First-principles data

MnBe$_{12}$ (I4/mmm) | r²SCAN | average interband contribution to Im(ε) in the 800–2500 nm range 27
Ba4AgIn (P4/mmm) | r²SCAN | PDOS(E$_F$) of barium 5d orbitals per eV per atom of Ba 0.73 | PDOS(E$_F$) of silver 4d orbitals per eV per atom of Ag 0.028 | PDOS(E$_F$) of indium 5s orbitals per eV per atom of In 0.035 | PDOS(E$_F$) of indium 5p orbitals per eV per atom of In 0.72